{"formula": "AlMnNb6", "sg": "Pm-3, no. 200", "case": "neutral Mn on the Al site (MnAl), 32-atom cell", "xc": "DFT-PBEsol", "average nearest-neighbor outward relaxation at the defect site [Å]": -0.041, "maximum atomic displacement in the host lattice [Å]": 0.041}
{"formula": "HfTi2V2N5", "sg": "I4/mmm", "case": "W substituting for Hf, 1 in 5", "xc": "r²SCAN+SOC", "remark": "doubtful: the cells may differ in a second way, such as a distortion that only some of them made, so their differences needn't come from the stated change", "D(E) averaged from about 0.4 eV below to about 0.4 eV above EF [states/eV per atom]": 0.441}
{"formula": "BaFe2C2", "sg": "I4/mmm", "case": "neutral Fe vacancy, 25-atom cell", "xc": "DFT-r2SCAN", "D(E) averaged from about 0.4 eV below to about 0.4 eV above EF [states/eV per atom]": 0.561}
{"formula": "Zr3Pd2Al", "sg": "P4/mmm", "case": "(101) surface, 11.7 Å film", "xc": "optB88-vdW", "remark": "doubtful: it includes the strain energy of another functional's geometry", "E_surf [J m-2]": 1.9}
{"formula": "CrN4Ti2Zr", "sg": "I4/mmm, no. 139", "case": "neutral Cr vacancy (VCr), 32-atom cell, from the pure elements", "xc": "DFT-r2SCAN", "energy of formation [eV]": 0.3}
{"formula": "Al6AsIn2Sb7", "sg": "P3m1, no. 156", "case": "Sn on the Sb site (SnSb) (site 6 of 7), 1 in 28", "xc": "DFT-r2SCAN", "a-axis length [Å]": 4.376, "c-axis lattice parameter [Å]": 28.93, "mean dopant–neighbour distance over the 4 closest atoms [Å]": 2.679, "lattice volume change on a per-atom basis [%]": -0.034}
{"formula": "CoSiTa", "sg": "Pnma, no. 62", "case": "neutral Co vacancy (VCo), 24-atom cell", "xc": "DFT-r2SCAN", "D(E) averaged from about 0.4 eV below to about 0.4 eV above EF [states/eV per atom]": 0.477}
{"formula": "hexagonal lanthanum(III) bromide", "sg": "P6_3/m, no. 176", "case": "(0001) surface plane, 20.0 Å film", "xc": "DFT-PBEsol", "CBM depth below vacuum [eV]": 3.4}
{"formula": "W3Mo3Al2", "sg": "R32", "case": "Ge substituting for Al, 1 in 8", "xc": "vdW-DF-cx", "remark": "doubtful: it includes the strain energy of another functional's geometry", "energy of substitution [eV]": 0.3}
{"formula": "Cl4K2Ni", "sg": "I4/mmm, no. 139", "xc": "PBEsol+DMFT", "maximum dynamically screened moment of a d shell in the paramagnetic state [μ_B]": 1.880, "maximum instantaneous local moment of a d shell [μ_B]": 1.912}
{"formula": "Mg3Ni4Ti", "sg": "P4/mmm, no. 123", "case": "(110) surface plane, 8.4 Å film", "xc": "DFT-HSE06", "D(E) averaged from about 0.2 eV below to about 0.2 eV above EF [states/eV per atom]": 0.446}
{"formula": "AlFe6Ge", "sg": "P-6m2, no. 187", "case": "neutral Al on the Fe site (AlFe) (site 2 of 2), 24-atom cell, from the pure elements", "xc": "DFT-r2SCAN", "energy of formation [eV]": 0.0}
{"formula": "Cd7SeTe7Zn", "sg": "R3m, no. 160", "case": "neutral Te on the Cd site (TeCd) (site 3 of 7), 48-atom cell, from the pure elements", "xc": "DFT-r2SCAN", "energy of formation [eV]": 2.5}
{"formula": "Ca2P3Pt7Sc", "sg": "I-4m2, no. 119", "case": "neutral P vacancy (VP) (4-fold site), 26-atom cell, from the pure elements", "xc": "DFT-PBEsol", "energy of formation [eV]": 3.3}
{"formula": "ordered Sn0.3Ge0.7", "sg": "I-4m2, no. 119", "case": "neutral Ge vacancy (VGe) (site 4 of 4), 30-atom cell", "xc": "DFT-r2SCAN", "average nearest-neighbor outward relaxation at the defect site [Å]": -0.500, "maximum atomic displacement in the host lattice [Å]": 1.973}
{"formula": "Co3Fe3Ni2", "sg": "R-3m, no. 166", "xc": "DFT-r2SCAN", "D(E) averaged from about 0.4 eV below to about 0.4 eV above EF [states/eV per atom]": 0.885, "spin polarization near EF [%]": -70.13, "maximum spin magnetic moment on a single atom [μ_B]": 2.909}